formula & symmetry & functional & calculated energy band gap [eV] \\
\hline
KBi$_{2}$VO$_{6}$ & R3, No. 146 & HSE06 hybrid DFT & 2.7 \\
HfNF & R$\bar{3}$m, No. 166 & HSE06 hybrid DFT & 3.6 \\